First-principles data

Pd5AuBi4 in Immm, no. 71 / rev-vdW-DF2 / calculated Eg 0.00 eV
NaHoO2 in R-3m / DFT-HSE06 / calculated Eg 5.62 eV